Calculated properties

## SnBi4SiO10 (Cm)
r2SCAN results
mh* (harmonic average over directions): 1.492 m_e
median photon energy hν for optical transitions: 7.221 eV

## ZrKRbCl6 (I-4)
WC results
remark: doubtful
mh* (harmonic average over directions): 2.391 m_e

## Ca7Ba2Se3Te6 (Cm)
rev-vdW-DF2 results
mh* (harmonic average over directions): 0.324 m_e

## Nb2CuO6 (P-1)
r2SCAN results
remark: not the ground state
mh* (harmonic average over directions): 1.263 m_e
maximum local spin moment: 0.692 Bohr magnetons

## TaBa2Li3N4 (C2/c)
MS0 results
mh* (harmonic average over directions): 1.723 m_e

## NbSe2Br2 (C2/m), sheet, 1 layer
MS1 results
remark: doubtful
mh* (harmonic average over directions): 3.808 m_e

## In2Sb4Te9 (Cm), atomically thin sheet, number of layers: 1
rev-vdW-DF2 results
mh* (harmonic average over directions): 0.300 m_e

## Al2Ga3ScP6 (C222)
PBEsol results
mh* (harmonic average over directions): 0.640 m_e
ΔH_mix relative to Ga2AlP3 (C222) and Sc2AlP3 (C222): 31.79 meV per atom

## CaBa2F6 (Immm)
r2SCAN-L results
remark: doubtful
mh* (harmonic average over directions): 4.872 m_e

## As2OS2 (P1), atomically thin sheet, 2 layers thick
r2SCAN+rVV10 results
mh* (harmonic average over directions): 1.780 m_e

## NiCs2Po2 (Immm)
r2SCAN+rVV10 results
remark: doubtful
mh* (harmonic average over directions): 2.060 m_e

## Ag3RbSe2 (P-3m1)
r2SCAN results
mh* (harmonic average over directions): 0.575 m_e
Voigt–Reuss–Hill shear modulus: 8.11 GPa
VRH Young's modulus: 20.29 GPa
elastic constant C11: 34.50 GPa
elastic constant C12: 12.87 GPa
elastic constant C13: 9.98 GPa

## GaAlBaB2O7 (R3)
PBEsol results
remark: doubtful
mh* (harmonic average over directions): 5.615 m_e

## Cd4IBr7 (Pm)
r2SCAN+D3(BJ) results
remark: doubtful
mh* (harmonic average over directions): 0.818 m_e

## Sn3S5Se (P31m), sheet, 2 layers
rVV10 results
remark: doubtful
mh* (harmonic average over directions): 2.244 m_e

## As4S3Te3 (Cm), sheet, 1 layer
r2SCAN+D3(BJ) results
mh* (harmonic average over directions): 0.287 m_e